Al- and H-doped o-HfO2 (Pca2₁), Al on 3.12% of cation sites and H on 1.56% of anion sites, stress-free, one quasi-random Hf31AlO63H cell | r²SCAN+rVV10 | ECN of H 2.9 | average bond length of H 2.045 Å